First-principles data

- rock-salt RbI [Fm-3m, #225]: r2SCAN+rVV10 vibrational free energy at 50 K 8 meV atom⁻¹, vibrational free energy at 100 K -4 meV atom⁻¹, vibrational free energy at 200 K -46 meV atom⁻¹, vibrational free energy at 298 K -100 meV atom⁻¹, vibrational free energy at 600 K -309 meV atom⁻¹, vibrational free energy at 1000 K -648 meV atom⁻¹
- Cs2LiNd(BO3)2 [Pbcm, #57]: r²SCAN vibrational free energy at 50 K 80 meV atom⁻¹, vibrational free energy at 100 K 76 meV atom⁻¹, vibrational free energy at 200 K 63 meV atom⁻¹, vibrational free energy at 298 K 42 meV atom⁻¹, vibrational free energy at 600 K -55 meV atom⁻¹, vibrational free energy at 1000 K -236 meV atom⁻¹
- bcc Nb: r²SCAN vibrational free energy at 50 K 26 meV atom⁻¹, vibrational free energy at 100 K 21 meV atom⁻¹, vibrational free energy at 200 K -1 meV atom⁻¹, vibrational free energy at 298 K -34 meV atom⁻¹, vibrational free energy at 600 K -179 meV atom⁻¹, vibrational free energy at 1000 K -431 meV atom⁻¹
- MgRuO4 [P2/c, #13]: r²SCAN vibrational free energy at 50 K 73 meV atom⁻¹, vibrational free energy at 100 K 72 meV atom⁻¹, vibrational free energy at 200 K 66 meV atom⁻¹, vibrational free energy at 298 K 53 meV atom⁻¹, vibrational free energy at 600 K -23 meV atom⁻¹, vibrational free energy at 1000 K -178 meV atom⁻¹
- NaInBr4 [P212121, #19]: r2SCAN+rVV10 vibrational free energy at 50 K 17 meV atom⁻¹, vibrational free energy at 100 K 8 meV atom⁻¹, vibrational free energy at 200 K -24 meV atom⁻¹, vibrational free energy at 298 K -68 meV atom⁻¹, vibrational free energy at 600 K -247 meV atom⁻¹, vibrational free energy at 1000 K -544 meV atom⁻¹
- Mg3ZnV8O16 [C2, #5]: r2SCAN+U vibrational free energy at 50 K 73 meV atom⁻¹, vibrational free energy at 100 K 72 meV atom⁻¹, vibrational free energy at 200 K 67 meV atom⁻¹, vibrational free energy at 298 K 54 meV atom⁻¹, vibrational free energy at 600 K -18 meV atom⁻¹, vibrational free energy at 1000 K -170 meV atom⁻¹
- BiIrTe [P213, #198]: r²SCAN vibrational free energy at 50 K 24 meV atom⁻¹, vibrational free energy at 100 K 19 meV atom⁻¹, vibrational free energy at 200 K -4 meV atom⁻¹, vibrational free energy at 298 K -38 meV atom⁻¹, vibrational free energy at 600 K -187 meV atom⁻¹, vibrational free energy at 1000 K -444 meV atom⁻¹
- SbB3O6 [C2, #5]: r²SCAN vibrational free energy at 50 K 114 meV atom⁻¹, vibrational free energy at 100 K 112 meV atom⁻¹, vibrational free energy at 200 K 106 meV atom⁻¹, vibrational free energy at 298 K 94 meV atom⁻¹, vibrational free energy at 600 K 31 meV atom⁻¹, vibrational free energy at 1000 K -100 meV atom⁻¹
- CaZnPF [P4/nmm, #129]: r²SCAN vibrational free energy at 50 K 39 meV atom⁻¹, vibrational free energy at 100 K 37 meV atom⁻¹, vibrational free energy at 200 K 22 meV atom⁻¹, vibrational free energy at 298 K -2 meV atom⁻¹, vibrational free energy at 600 K -118 meV atom⁻¹, vibrational free energy at 1000 K -331 meV atom⁻¹
- BiMnO3 [C2/c]: r2SCAN+U vibrational free energy at 50 K 55 meV atom⁻¹, vibrational free energy at 100 K 53 meV atom⁻¹, vibrational free energy at 200 K 41 meV atom⁻¹, vibrational free energy at 298 K 21 meV atom⁻¹, vibrational free energy at 600 K -80 meV atom⁻¹, vibrational free energy at 1000 K -269 meV atom⁻¹
- VFeRuAl [F-43m, #216]: r²SCAN vibrational free energy at 50 K 49 meV atom⁻¹, vibrational free energy at 100 K 48 meV atom⁻¹, vibrational free energy at 200 K 38 meV atom⁻¹, vibrational free energy at 298 K 20 meV atom⁻¹, vibrational free energy at 600 K -77 meV atom⁻¹, vibrational free energy at 1000 K -263 meV atom⁻¹
- Ba3Al2F12 [Pnnm, #58]: r²SCAN vibrational free energy at 50 K 52 meV atom⁻¹, vibrational free energy at 100 K 50 meV atom⁻¹, vibrational free energy at 200 K 37 meV atom⁻¹, vibrational free energy at 298 K 15 meV atom⁻¹, vibrational free energy at 600 K -91 meV atom⁻¹, vibrational free energy at 1000 K -288 meV atom⁻¹